We ran optB88-vdW//rev-vdW-DF2 on SiCl$_4$ on Si-terminated CoSi$_2$(111) with 3.6 preadsorbed CO per nm² (cell cross-section 1.12 nm^2) (remark: the same calculation in rev-vdW-DF2 missed its lab check on clean surfaces) and found that its adsorption energy E$_{ads}$ (negative = bound) is -0.62 eV and its E$_{ads}$ − E$_{ads}$(clean surface), positive if weaker is -0.11 eV.
We ran RPBE-D3//r2SCAN+rVV10 on iPrOH adsorbed on hydroxylated wurtzite ZnO(0001), with 5.6 bridging OH per nm² (coverage 0.92 per nm², reacted: split into C3H7O (on Zn) and H (on O), 1 O-H bond opened) (remark: not checked against measurements; the slab has an unscreened polarization field; other products may be lower) and found that its adsorption energy of the reacted state relative to the gas-phase molecule (negative if exothermic) is -1.54 eV.
We ran HSE06 at r2SCAN's lattice on the Al$_\text{Si}$–Fe$_\text{i}$ complex in silicon (Si) (defect charge +1, Cs point symmetry) and found that its Al–Si separation averaged over 2 neighbours of the defect's aluminum atom (64-site supercell, single-k-point sampling) is 2.409 Å.
When one additional C atom incorporated in an amorphous Ti$_{35}$Al$_{15}$N$_{50}$ matrix (no ZPVE, mean of per-cell values) is calculated with PBEsol on rescaled r2SCAN geometries (remark: not checked against measurements; a most stable site has a host atom moved to another place, and a lower one may have been missed; a site's energy may be too low, if the glass itself settled; the glass itself settled at a site, which makes this unsure; a learned potential made the glass), the per-atom solution energy at the ground-state site, relative to diamond is -0.38 eV.